{"formula": "adsorbate-free Ge(001)-(2×1) strained biaxially by −3.0% in the surface plane", "case": "reaction GeH4(g) → GeH3* + H* (dissociative adsorption) at the two atoms of one dimer (bare Ge and bare Ge), 2.41 nm² cell", "xc": "RPBE//r2SCAN+rVV10", "remark": "not checked against measurements", "ΔE_ads before reaction (negative if bound) [eV]": 0.07, "reaction energy with the separated reactants as the zero of energy, to the product [eV]": -0.90}
{"formula": "amorphous HfO2 with an unpassivated surface", "case": "ligand transfer O* + COF2 → O-COF* + F*, which hands F to a top Hf atom (originally bonded to 5 O), 1.19 nm² cell", "xc": "rev-vdW-DF2//r2SCAN+rVV10", "remark": "not checked against measurements; one patch of a glass that a learned potential made", "adsorption energy of the reactant in the initial state, negative when bound [eV]": -1.84, "reaction energy with the separated reactants as the zero of energy [eV]": -2.90, "ΔE (separated reactants → product, best site) [eV]": -3.07}
{"formula": "SiO2(101) surface (α-cristobalite) bearing 4.9 OH/nm² as single silanols", "case": "reaction O-H* + SiMe3(NHSiMe3) → O-SiMe3* + SiMe3(NH2) (first ligand exchange), 1.63 nm² cell", "xc": "HSE06-D3(BJ)//r2SCAN+rVV10", "remark": "not checked against measurements", "ΔE_ads before reaction (negative if bound) [eV]": -1.01, "ΔE_rxn from the separated reactants to the separated products [eV]": -0.79, "ΔE_rxn from the separated reactants to the separated products, at the most favourable site found [eV]": -0.89, "energy of reaction from isolated reactants to adsorbed products, before any product desorbs [eV]": -1.39, "product desorption energy [eV]": 0.60}
{"formula": "fluorinated α-Al2O3(0001) with 15.3 F/nm²", "case": "ligand transfer F* + AlCl(CH3)2 → Cl* + AlF(CH3)2, which hands Cl to a top Al atom (originally bonded to 3 O and 3 F), 1.37 nm² cell", "xc": "RPBE//r2SCAN+rVV10", "remark": "not checked against measurements", "adsorption energy of the reactant in the initial state, negative when bound [eV]": 0.23, "energy of the separated products relative to the separated reactants, in the most stable surface configuration found [eV]": 1.09}
{"formula": "H-covered Si(001)-2×1", "case": "reaction GeH2(g) + H* → GeH3* (insertion in a surface bond) at a surface Ge atom next to Si, 2.36 nm² cell", "xc": "RPBE//r2SCAN+rVV10", "remark": "not checked against measurements", "ΔE_ads before reaction (negative if bound) [eV]": -0.39, "reaction energy with the separated reactants as the zero of energy, to the product [eV]": -1.78}
{"formula": "Si(100)-(2×1) passivated with one F per dimer atom (two per dimer)", "case": "etch step (*Si)SiF3 + HF(g) → *SiH + SiF4(g) (HF breaking the last Si-Si back bond; once the site has reacted with 2 F2), 1.18 nm² cell", "xc": "ωB97M-V//r2SCAN+rVV10", "remark": "not checked against measurements", "adsorption energy of the reactant in the initial state, negative when bound [eV]": -0.27, "ΔE_rxn (separated reactants → separated products) [eV]": -1.48, "energy of reaction from the isolated reactants to the adsorbed products, without desorption [eV]": -1.87, "E_des of the gaseous product [eV]": 0.39}
{"formula": "bare rutile TiO2(110)", "case": "reaction HfCl4 → HfCl3* + Cl* (dissociative adsorption), 1.15 nm² cell", "xc": "HSE06-D3(BJ)//r2SCAN+rVV10", "remark": "not checked against measurements; sensitive to the slab's thickness", "ΔE_ads before reaction (negative if bound) [eV]": -2.52, "reaction energy with the separated reactants as the zero of energy, to the product [eV]": -2.18, "ΔE_rxn from the separated reactants to the product, at the most favourable site found [eV]": -3.48}
{"formula": "(0001) surface of β-Si3N4 terminated by OH (6.0 nm⁻²) and NH (6.0 nm⁻²)", "case": "etch step (*N)2(*NH)SiF + HF(g) → (*N)2SiF2···*NH2 (HF adding across the Si-N back bond (to *NH), with a neighbouring group of the surface as the proton's relay), 1.50 nm² cell", "xc": "HSE06-D3(BJ)//r2SCAN+rVV10 with a CCSD(T) cluster correction", "remark": "not checked against measurements; the surface is metastable, as it has a lower form", "energy of adsorption before reaction (negative = favourable) [eV]": -0.50, "product energy minus the sum of the isolated reactant energies [eV]": 0.39}
{"formula": "AlN (10-10) facet with one Al–NH2 bond per top Al and one N–H bond per top N", "case": "reaction N-AlMe2* + N → N-AlMe(CH2)* + NH (hydrogen abstraction by a radical; following N-H* + AlMe3 → N-AlMe2* + CH4; the grafted Al is bonded to one N and one NH2 of the surface), 0.93 nm² cell", "xc": "r2SCAN+rVV10", "remark": "not checked against measurements; no other adsorption site was searched", "pre-reaction adsorption energy (negative = energetically favorable) [eV]": -0.10}
{"formula": "clean (100) facet of MgO", "case": "etch step CH3F(g) → CH3 (on 1 O) + F (on 1 Mg) (CH3F breaking its C-F bond), 1.41 nm² cell", "xc": "rev-vdW-DF2//r2SCAN+rVV10", "remark": "not checked against measurements", "energy of adsorption before reaction (negative = favourable) [eV]": -0.33, "product energy minus the sum of the isolated reactant energies [eV]": -0.24}
{"formula": "α-AlF3(01-12) at the hexacoordinated surface site", "case": "ligand transfer F* + SiCl4 → Cl* + SiFCl3, which hands Cl to a top Al atom (originally bonded to 6 F; already with 1 Cl in place of as many F), 1.92 nm² cell", "xc": "RPBE//r2SCAN+rVV10", "remark": "not checked against measurements", "adsorption energy of the reactant in the initial state, negative when bound [eV]": 0.33, "energy of reaction from the isolated reactants to the adsorbed products, without desorption [eV]": 1.21, "energy of the separated products relative to the separated reactants, in the most stable surface configuration found [eV]": 0.70}
{"formula": "pristine GaAs(001) c(4×4)β", "case": "reaction PH2C(CH3)3(g) → PHC(CH3)3* + H* (dissociative adsorption) at the two atoms of one dimer (bare As and bare As), the dimer is the middle one of its block, 1.28 nm² cell", "xc": "r2SCAN+rVV10", "remark": "not checked against measurements", "ΔE_ads before reaction (negative if bound) [eV]": -0.49, "ΔE_rxn from the separated reactants to the product, at the most favourable site found [eV]": -0.49}